DFT results

Calculations on In on Hf's site next to Nb on Hf's site in monoclinic HfO2 [P21/c] (charge -1, spin 1/2, about C1 symmetry, nucleus: Hf with 7 O at 2.05 to 2.25 Å, 3.4 Å from the atom with the most spin) with PBEsol on HSE06 geometries yield a spin-up minus spin-down electron count in the atom's Voronoi cell of 0.013 electrons.